DFT results

r2SCAN ΔSCF on r2SCAN+rVV10 geometries gives an S atom (bonded to 3 W of the surface) of reacted thiophene (split into C4H4 (on W) and S (on W)) on pristine W(110) (surface coverage 0.88 nm⁻²) (remark: its lab check passed, but had no case like this; other products may be lower) a core-level S 2p3/2 binding energy (from the Fermi level, calibrated to one measured line) of 161.62 eV. HSE06 ΔSCF on r2SCAN+rVV10 geometries gives an S atom (in a molecule with no bond to the surface; bonded to 2 C) of intact adsorbed thiophene on a-Al2O3 (7.2 OH/nm²) (surface coverage 0.90 nm⁻²) (remark: its lab check passed, but had no case like this; one small patch, and a learned potential made the glass; the surface is metastable, as it has a lower form; a bond of the surface opens) a core-level S 2p3/2 binding energy (from the vacuum level of the adsorbate-free surface, calibrated to one measured line) of 169.17 eV. HSE06 ΔSCF on r2SCAN+rVV10 geometries gives an S atom (bonded to H and C, and to Hf of the surface) of intact adsorbed EtSH on fluorinated monoclinic HfO2(-111), with 18.3 F per nm² (coverage 0.76 per nm²) (remark: its lab check passed, but had no case like this; the surface is metastable, as it has a lower form; a bond of the surface opens) a core-level S 2p3/2 binding energy (from the vacuum level of the adsorbate-free surface, calibrated to one measured line) of 169.88 eV. r2SCAN ΔSCF on r2SCAN+rVV10 geometries predicts that an S atom (bonded to H and C, and to Al of the surface) of intact adsorbed EtSH on pristine Al(111) (surface coverage 0.91 nm⁻²) (remark: its lab check passed, but had no case like this) has a core-level S 2p3/2 binding energy (from the Fermi level, calibrated to one measured line) of 163.91 eV.